AsCo$_2$Ge(1 0 1) surface (Pmn2$_1$, no. 31) | r²SCAN (remark: on the Ge side of (101), next to Co) | dissociation barrier of adsorbed H$_2$ (r2SCAN): 0.04 eV | transition-state energy E$_{TS}$ for dissociative adsorption of H$_2$ (r²SCAN): -0.36 eV | energy of dissociatively adsorbed H$_2$ with adjacent fragments, using the r²SCAN functional: -0.36 eV
AsNb$_3$Si$_5$(2 0 $\bar{1}$) surface (C2, no. 5) | r²SCAN (remark: on (20−1), next to Nb and Si) | dissociation barrier of adsorbed H$_2$ (r2SCAN): 0.37 eV | transition-state energy E$_{TS}$ for dissociative adsorption of H$_2$ (r²SCAN): -0.15 eV | energy of dissociatively adsorbed H$_2$ with adjacent fragments, using the r²SCAN functional: -0.31 eV
marcasite-type N$_2$Ru(1 0 1) surface | r²SCAN (remark: on (101), next to N and Ru) | dissociation barrier of adsorbed H$_2$ (r2SCAN): 0.92 eV | r²SCAN barrier height E$_b$ for dissociative chemisorption of gaseous H$_2$: 0.47 eV | energy of dissociatively adsorbed H$_2$ with adjacent fragments, using the r²SCAN functional: -0.18 eV | transition-state energy E$_{TS}$ for dissociative adsorption of H$_2$ (r²SCAN): 0.47 eV
CdPt$_2$Ti(1 1 2) surface (I4/mmm, no. 139) | r²SCAN (remark: on (112), next to Ti) | dissociation barrier of adsorbed H$_2$ (r2SCAN): 0.28 eV | transition-state energy E$_{TS}$ for dissociative adsorption of H$_2$ (r²SCAN): -0.02 eV
CuNbO$_3$(0 0 1) surface (C2/m, no. 12) | r²SCAN (remark: on (001), next to Cu and O) | dissociation barrier of adsorbed H$_2$ (r2SCAN): 0.21 eV | transition-state energy E$_{TS}$ for dissociative adsorption of H$_2$ (r²SCAN): -0.09 eV
Al$_3$GaMnRh$_2$(01$\bar{1}$5) surface (R3m, no. 160) | r²SCAN (remark: on the second side of (01−15), next to Rh) | dissociation barrier of adsorbed H$_2$ (r2SCAN): 0.07 eV | transition-state energy E$_{TS}$ for dissociative adsorption of H$_2$ (r²SCAN): -0.38 eV
YPdSb (Pnma), (210) surface | r²SCAN (remark: on (210), next to Pd) | dissociation barrier of adsorbed H$_2$ (r2SCAN): 0.29 eV | r²SCAN barrier height E$_b$ for dissociative chemisorption of gaseous H$_2$: 0.08 eV | transition-state energy E$_{TS}$ for dissociative adsorption of H$_2$ (r²SCAN): 0.08 eV
Y4Ga2O9 (P21/c), (10-1) surface | r²SCAN (remark: on (10−1), nearest to Ga and O) | dissociation barrier of adsorbed H$_2$ (r2SCAN): 0.11 eV | transition-state energy E$_{TS}$ for dissociative adsorption of H$_2$ (r²SCAN): -0.05 eV
Ag3F2 (C2/m), (001) surface | r²SCAN (remark: on (001), next to Ag and F) | dissociation barrier of adsorbed H$_2$ (r2SCAN): 0.63 eV | r²SCAN barrier height E$_b$ for dissociative chemisorption of gaseous H$_2$: 0.54 eV | energy of dissociatively adsorbed H$_2$ with adjacent fragments, using the r²SCAN functional: 0.39 eV | transition-state energy E$_{TS}$ for dissociative adsorption of H$_2$ (r²SCAN): 0.54 eV
BiScSe(0 0 1) surface (P4/nmm, no. 129) | r²SCAN (remark: on the ScSe side of (001), next to Sc) | dissociation barrier of adsorbed H$_2$ (r2SCAN): 1.20 eV | r²SCAN barrier height E$_b$ for dissociative chemisorption of gaseous H$_2$: 1.05 eV | energy of dissociatively adsorbed H$_2$ with adjacent fragments, using the r²SCAN functional: 0.68 eV | transition-state energy E$_{TS}$ for dissociative adsorption of H$_2$ (r²SCAN): 1.05 eV
Rh4GaGeAs2 (Pm), (011) surface | r²SCAN (remark: on the GaAs side of (011), next to Rh) | dissociation barrier of adsorbed H$_2$ (r2SCAN): 0.12 eV | energy of dissociatively adsorbed H$_2$ with adjacent fragments, using the r²SCAN functional: -0.17 eV | transition-state energy E$_{TS}$ for dissociative adsorption of H$_2$ (r²SCAN): -0.06 eV
Co2GaGe (Fm-3m), (110) surface | r²SCAN (remark: on (110), next to Co) | dissociation barrier of adsorbed H$_2$ (r2SCAN): 0.21 eV | energy of dissociatively adsorbed H$_2$ with adjacent fragments, using the r²SCAN functional: -0.23 eV | transition-state energy E$_{TS}$ for dissociative adsorption of H$_2$ (r²SCAN): -0.11 eV
Sb$_4$Ta$_5$(1 1 0) surface (I4/m, no. 87) | r²SCAN (remark: on (110), next to Ta) | dissociation barrier of adsorbed H$_2$ (r2SCAN): 0.40 eV | transition-state energy E$_{TS}$ for dissociative adsorption of H$_2$ (r²SCAN): -0.02 eV | energy of dissociatively adsorbed H$_2$ with adjacent fragments, using the r²SCAN functional: -0.03 eV
RhPdCu2ZnAl3 (P4/nmm), (100) surface | r²SCAN (remark: on (100), next to Rh) | dissociation barrier of adsorbed H$_2$ (r2SCAN): 0.01 eV | energy of dissociatively adsorbed H$_2$ with adjacent fragments, using the r²SCAN functional: -0.40 eV | transition-state energy E$_{TS}$ for dissociative adsorption of H$_2$ (r²SCAN): -0.15 eV
TiGeSi (Fdd2), (113) surface | r²SCAN (remark: on the second side of (113), next to Ti) | dissociation barrier of adsorbed H$_2$ (r2SCAN): 0.35 eV | transition-state energy E$_{TS}$ for dissociative adsorption of H$_2$ (r²SCAN): -0.03 eV
CaPtTe$_8$Y$_8$(2$\bar{1}$$\bar{1}$6) surface (R$\bar{3}$, no. 148) | r²SCAN (remark: on (2−1−16), next to Pt and Y) | dissociation barrier of adsorbed H$_2$ (r2SCAN): 0.22 eV | transition-state energy E$_{TS}$ for dissociative adsorption of H$_2$ (r²SCAN): 0.00 eV | energy of dissociatively adsorbed H$_2$ with adjacent fragments, using the r²SCAN functional: -0.63 eV
MgBe2S3 (Cc), (010) surface | r²SCAN (remark: on (010), next to Be and S) | dissociation barrier of adsorbed H$_2$ (r2SCAN): 1.48 eV | r²SCAN barrier height E$_b$ for dissociative chemisorption of gaseous H$_2$: 1.31 eV | energy of dissociatively adsorbed H$_2$ with adjacent fragments, using the r²SCAN functional: 1.09 eV | transition-state energy E$_{TS}$ for dissociative adsorption of H$_2$ (r²SCAN): 1.31 eV
As$_{42}$MoOsRe$_{16}$(1 0 0) surface (Cm, no. 8) | r²SCAN (remark: on the second side of (100), next to Mo) | dissociation barrier of adsorbed H$_2$ (r2SCAN): 0.13 eV | transition-state energy E$_{TS}$ for dissociative adsorption of H$_2$ (r²SCAN): -0.45 eV | energy of dissociatively adsorbed H$_2$ with adjacent fragments, using the r²SCAN functional: -0.48 eV
Ba3SiO5 (I4/mcm), (100) surface | r²SCAN (remark: on (100), next to Ba and O) | dissociation barrier of adsorbed H$_2$ (r2SCAN): 0.09 eV | transition-state energy E$_{TS}$ for dissociative adsorption of H$_2$ (r²SCAN): -0.04 eV | energy of dissociatively adsorbed H$_2$ with adjacent fragments, using the r²SCAN functional: -0.60 eV
Mg$_2$N$_2$Sr(01$\bar{1}$1) surface (P$\bar{3}$m1, no. 164) | r²SCAN (remark: on (01−11), nearest to N and Sr) | dissociation barrier of adsorbed H$_2$ (r2SCAN): 0.05 eV
Ge$_{16}$Hf$_6$ScTa(1 $\bar{1}$ 0) surface (P1, no. 1) | r²SCAN (remark: on the HfTaGe6 side of (1−10), next to Ta) | dissociation barrier of adsorbed H$_2$ (r2SCAN): 0.32 eV | transition-state energy E$_{TS}$ for dissociative adsorption of H$_2$ (r²SCAN): -0.21 eV
Ga3AlO6 (R-3), (0001) surface | r²SCAN (remark: on (0001), nearest to Ga and O) | dissociation barrier of adsorbed H$_2$ (r2SCAN): 0.77 eV | r²SCAN barrier height E$_b$ for dissociative chemisorption of gaseous H$_2$: 0.65 eV | transition-state energy E$_{TS}$ for dissociative adsorption of H$_2$ (r²SCAN): 0.65 eV
BaTaO3 (Pm-3m), (100) surface | r²SCAN (remark: on (100), next to Ba) | dissociation barrier of adsorbed H$_2$ (r2SCAN): 0.02 eV | transition-state energy E$_{TS}$ for dissociative adsorption of H$_2$ (r²SCAN): -0.21 eV
Al$_4$GaNi$_4$Rh(11$\bar{2}$0) surface (R3m, no. 160) | r²SCAN (remark: on (11−20), next to Rh) | dissociation barrier of adsorbed H$_2$ (r2SCAN): 0.05 eV | transition-state energy E$_{TS}$ for dissociative adsorption of H$_2$ (r²SCAN): -0.06 eV
Pd8Au7In3 (Amm2), (119) surface | r²SCAN (remark: on the first side of (119), next to Pd) | dissociation barrier of adsorbed H$_2$ (r2SCAN): 0.14 eV | transition-state energy E$_{TS}$ for dissociative adsorption of H$_2$ (r²SCAN): -0.16 eV
SrReO4 (I41/a), (001) surface | r²SCAN (remark: on (001), next to O, Re and Sr) | dissociation barrier of adsorbed H$_2$ (r2SCAN): 1.45 eV | r²SCAN barrier height E$_b$ for dissociative chemisorption of gaseous H$_2$: 1.35 eV | transition-state energy E$_{TS}$ for dissociative adsorption of H$_2$ (r²SCAN): 1.35 eV
Rh2SnTe (P21/m), (001) surface | r²SCAN (remark: on (001), next to Rh) | dissociation barrier of adsorbed H$_2$ (r2SCAN): 0.07 eV | transition-state energy E$_{TS}$ for dissociative adsorption of H$_2$ (r²SCAN): -0.38 eV | energy of dissociatively adsorbed H$_2$ with adjacent fragments, using the r²SCAN functional: -0.42 eV
RuTeZr(1 1 0) surface (F$\bar{4}$3m, no. 216) | r²SCAN (remark: on (110), next to Ru and Zr) | dissociation barrier of adsorbed H$_2$ (r2SCAN): 0.13 eV | transition-state energy E$_{TS}$ for dissociative adsorption of H$_2$ (r²SCAN): -0.18 eV | energy of dissociatively adsorbed H$_2$ with adjacent fragments, using the r²SCAN functional: -1.24 eV
CaK$_2$O$_4$Sn(1 0 0) surface (I$\bar{4}$, no. 82) | r²SCAN (remark: on (100), next to Ca, K and O) | dissociation barrier of adsorbed H$_2$ (r2SCAN): 0.24 eV | energy of dissociatively adsorbed H$_2$ with adjacent fragments, using the r²SCAN functional: -0.24 eV
IrLa$_4$O$_7$(2 0 $\bar{1}$) surface (C2/m, no. 12) | r²SCAN (remark: on (20−1), next to La and O) | dissociation barrier of adsorbed H$_2$ (r2SCAN): 0.39 eV | r²SCAN barrier height E$_b$ for dissociative chemisorption of gaseous H$_2$: 0.3 eV | energy of dissociatively adsorbed H$_2$ with adjacent fragments, using the r²SCAN functional: 0.27 eV | transition-state energy E$_{TS}$ for dissociative adsorption of H$_2$ (r²SCAN): 0.30 eV
Na3Sr2TaO6 (C2/m), (131) surface | r²SCAN (remark: on (131), nearest to O) | dissociation barrier of adsorbed H$_2$ (r2SCAN): 0.02 eV | transition-state energy E$_{TS}$ for dissociative adsorption of H$_2$ (r²SCAN): -0.08 eV
CuGe$_2$Ni$_7$Si$_2$(1 0 0) surface (Pm, no. 6) | r²SCAN (remark: on the Cu side of (100), next to Ni) | dissociation barrier of adsorbed H$_2$ (r2SCAN): 0.15 eV | transition-state energy E$_{TS}$ for dissociative adsorption of H$_2$ (r²SCAN): -0.26 eV